First-principles data

compound  space group  system  theory  BEEF-vdW ensemble spread in ΔE_ads(CO) [eV]
Y4Pt3Ga  Pmm2  (001) surface  the study of adsorption in BEEF-vdW (on RPBE's structures)  0.20
(116)-oriented AlCa2P3Pt7 surface  I-4m2  -  the study of adsorption in BEEF-vdW (on RPBE's structures)  0.11
(0001)-oriented Rh3Sr2Zn surface  R-3m  -  the study of adsorption in BEEF-vdW (on RPBE's structures)  0.33
(01-12)-oriented C3Ta2Zr surface  P-3m1  slab: large  the study of adsorption in BEEF-vdW (on RPBE's structures)  0.13
(210)-oriented GeHfMo surface  Pnma  -  the study of adsorption in BEEF-vdW (on RPBE's structures)  0.14
ScZrRu2  Fm-3m  (110) surface  the study of adsorption in BEEF-vdW (on RPBE's structures)  0.20
(0001)-oriented BaPtSb surface  P-6m2  slab: large  the study of adsorption in BEEF-vdW (on RPBE's structures)  0.16
(015)-oriented Cu2PdTi2 surface  Immm  slab: large  the study of adsorption in BEEF-vdW (on RPBE's structures)  0.20
(01-18)-oriented C4Ta3Zr surface  R-3m  slab: large  the study of adsorption in BEEF-vdW (on RPBE's structures)  0.13
(111)-oriented L12 Pt3Y surface  -  -  the study of adsorption in BEEF-vdW (on RPBE's structures)  0.32
(0001)-oriented Al3C5Zr3 surface  P63/mmc  -  the study of adsorption in BEEF-vdW (on RPBE's structures)  0.23
(001)-oriented ordered Zr0.5Ti0.5Ni surface  Amm2  slab: large  the study of adsorption in BEEF-vdW (on RPBE's structures)  0.22
(001)-oriented B3W4 surface  C2/m  -  the study of adsorption in BEEF-vdW (on RPBE's structures)  0.12